Computed values

## K2BiInS4 (P2/m)
HSE06 hybrid DFT results
calculated minimum direct band gap: 2.84 eV
calculated SOC-corrected band gap: 2.10 eV
calculated minimum direct band gap with spin-orbit coupling: 2.40 eV

## MgNb2Ir3Sb3 (Cc)
r2SCAN meta-GGA results
elastic stiffness constant C44: 68.2 GPa
elastic stiffness constant C55: 69.8 GPa
elastic stiffness constant C66: 74.9 GPa
elastic stiffness constant C15: 5.8 GPa
elastic stiffness constant C25: -6.8 GPa
elastic stiffness constant C35: -0.9 GPa

## Y4Ni3MnO12 (P-1)
r²SCAN+U shifted to the HSE06 gap results
RI at 589 nm (vibration direction 40° from b): 1.55
index of refraction for c-polarized light (589 nm): 2.52
refractive index at 589 nm in a direction 41° from the a axis: 3.04

## HfRu5Ga4 (P4/mmm)
r2SCAN meta-GGA results
mean atoms-in-molecules (AIM) basin volume for Hf: 11.9 Å³
mean atoms-in-molecules (AIM) basin volume for Ru: 17.0 Å³
mean atoms-in-molecules (AIM) basin volume for Ga: 11.3 Å³

## NiRhF4 (P-1)
r²SCAN+U results
mean atoms-in-molecules (AIM) basin volume for Ni: 9.0 Å³
mean atoms-in-molecules (AIM) basin volume for Rh: 14.2 Å³
mean atoms-in-molecules (AIM) basin volume for F: 11.6 Å³

## double perovskite La2NiTiO6
r²SCAN+U results
electric field gradient Vzz at La: -11.0 ×10²¹ V/m²
lanthanum electric field gradient (EFG) asymmetry parameter: 0.40
magnitude of CQ(La): 55.0 MHz
highest nuclear quadrupole resonance frequency of lanthanum: 11.6 MHz
electric field gradient Vzz at Ni: 0.141 ×10²¹ V/m²
nickel electric field gradient (EFG) asymmetry parameter: 0.39

## Ca3YIn12 (P4/mmm)
r2SCAN meta-GGA results
absorptive part of the interband relative permittivity at 0.5 eV: 100
absorptive part of the interband relative permittivity at 0.75 eV: 57
absorptive part of the interband relative permittivity at 1 eV: 53
absorptive part of the interband relative permittivity at 1.25 eV: 50
absorptive part of the interband relative permittivity at 1.5 eV: 39
absorptive part of the interband relative permittivity at 2 eV: 17

## La5AlSe4 (I4/m)
r²SCAN+rVV10 results
CIELAB lightness L*: 64
CIELAB a*: -2
b* value: 11
CIELAB chroma: 11

## BaMgBe2F8 (C2/m)
r2SCAN meta-GGA results
calculated minimum direct band gap: 7.84 eV

## Cu15Al4Sn (P4/mmm)
r2SCAN meta-GGA results
unscreened free-carrier plasma energy ħω_p: 7.64 eV
lowest of the three principal unscreened plasma energies: 6.80 eV
lowest plasmon energy: 16.38 eV
localised surface plasmon Q factor (−ε1/ε2) for 633 nm light: 1.3
percentage of solar radiation absorbed by an opaque slab: 23 %
daylight transmission at 10 nm thickness: 40 %

## TeSe2 (C2)
r²SCAN+rVV10 results
energy above the ground-state hull: 0.0 meV/atom
atomisation energy per atom: 2.65 eV atom⁻¹
crystallographic density Dx: 5.48 g/cc
E_form (SOC): -0.015 eV atom⁻¹

## SmBiNi2O6 (R3)
r²SCAN+U results
ΔHf: -1.82 eV atom⁻¹

## Cs3Ba2USe6 (C2/m)
r²SCAN+rVV10 shifted to the HSE06 gap results
refractive index at 589 nm normal to the ab plane: 2.31
b-axis refractive index at 589 nm: 2.38
index of refraction for a-polarized light (589 nm): 2.39

## strontium monofluoride (Fddd)
r2SCAN meta-GGA results
daylight transmission at 10 nm thickness: 82 %
hyperbolic bandwidth: 0.14 eV
mean imaginary dielectric constant ε₂ due to interband transitions at wavelengths of 800 to 2500 nm: 16

## LuCo6Ge6 (P6/mmm)
r2SCAN meta-GGA results
ħω_p: 2.31 eV
RMS Fermi velocity: 3.42 ×10⁵ m/s
ρ·λ: 33.8 ×10⁻¹⁶ Ω m²
min. plasma freq.: 1.74 eV
maximum plasma frequency: 3.16 eV
best-axis ρλ: 18.9 ×10⁻¹⁶ Ω m²

## V2OF5 (P1)
r²SCAN+U results
mean atomic volume: 12.6 Å3/atom

## Ta3Rh2Ir (P4/mmm)
r2SCAN meta-GGA results
ΔHf: -0.55 eV atom⁻¹

## La3Pd4Sn6 (Pnma)
r2SCAN meta-GGA results
La 5d contribution to N(EF) in states per eV per La atom: 0.53
La 4f contribution to N(EF) in states per eV per La atom: 0.085
Pd 4d contribution to N(EF) in states per eV per Pd atom: 0.21
Sn 5s contribution to N(EF) in states per eV per Sn atom: 0.050
Sn 5p contribution to N(EF) in states per eV per Sn atom: 0.34

## Ba2P7I (P21/m)
r²SCAN+rVV10 results
Pugh ratio (K/G): 1.74
longitudinal sound velocity: 3.88 km s⁻¹
transverse sound velocity: 2.21 km s⁻¹
vm: 2.46 km s⁻¹
Debye temperature: 245 K
κ_min: 0.52 W/(m·K)

## C6H4BF3O2 (P-1)
HSE06 hybrid DFT results
calculated minimum direct band gap: 4.88 eV
calculated SOC-corrected band gap: 4.59 eV

## Cs2CeAg2Se4 (C2/m)
r²SCAN+rVV10 results
electric field gradient Vzz at Cs: -6.57 ×10²¹ V/m²
cesium electric field gradient (EFG) asymmetry parameter: 0.13
magnitude of CQ(Cs): 0.545 MHz
highest nuclear quadrupole resonance frequency of cesium: 0.117 MHz
electric field gradient Vzz at Ag: -1.39 ×10²¹ V/m²
silver electric field gradient (EFG) asymmetry parameter: 0.44

## HfNiCuAl (P-6m2)
r2SCAN meta-GGA results
N(EF) including spin-orbit coupling: 0.59 per eV per atom
cohesive energy including spin-orbit coupling: 5.03 eV atom⁻¹

## RbZrCl5 (C2/c)
r²SCAN+rVV10 results
average Bader charge of Rb: 0.89 e
average Bader charge of Zr: 2.44 e
average Bader charge of Cl: -0.67 e

## K2S2O6 (P321)
r2SCAN meta-GGA results
mh* along c: 1.0 mₑ

## CaRh2Ga2 (I4/mmm)
r2SCAN meta-GGA results
400–700 nm absorption cross section per volume of a sphere in water in the small-particle limit: 20 μm²/μm³
700–1350 nm absorption cross section per volume of a sphere in water in the small-particle limit: 4.4 μm²/μm³

## Y4TaN5 (I4)
r2SCAN meta-GGA results
elastic stiffness constant C11: 389 GPa
elastic stiffness constant C12: 94.9 GPa
elastic stiffness constant C13: 78.0 GPa
elastic stiffness constant C33: 259 GPa
elastic stiffness constant C44: 124 GPa
elastic stiffness constant C66: 144 GPa

## CeRhPbH2 (P63/mmc)
r2SCAN meta-GGA results
reflectance trough wavelength: 570 nm
reflectivity at the bottom of the spectral dip: 30 %

## CsInSn2F8 (P-1)
r2SCAN meta-GGA results
electron effective mass: 0.81 mₑ

## La2Al2Ge2C (C2/m)
r2SCAN meta-GGA results
mean atomic volume: 20.8 Å3/atom

## FeGe (Pnma)
r2SCAN meta-GGA results
3d orbital population per Fe atom (occupied states): 6.8
centre of gravity of the occupied Fe 3d states with respect to the Fermi energy: -2.65 eV
4s orbital population per Ge atom (occupied states): 1.5
centre of gravity of the occupied Ge 4s states with respect to the Fermi energy: -9.00 eV
4p orbital population per Ge atom (occupied states): 2.9
centre of gravity of the occupied Ge 4p states with respect to the Fermi energy: -3.85 eV

## ordered CuInTe0.5S1.5 (C2)
HSE06 hybrid DFT results
calculated minimum direct band gap: 1.04 eV
calculated SOC-corrected band gap: 0.99 eV
calculated minimum direct band gap with spin-orbit coupling: 0.99 eV

## Al7C3N3 (P63mc)
r2SCAN meta-GGA results
unscreened free-carrier plasma energy ħω_p: 1.60 eV
lowest of the three principal unscreened plasma energies: 0.11 eV
lowest plasmon energy: 0.97 eV
transparency window width above the plasmon energy: 3.23 eV
percentage of solar radiation absorbed by an opaque slab: 81 %
daylight transmission at 10 nm thickness: 88 %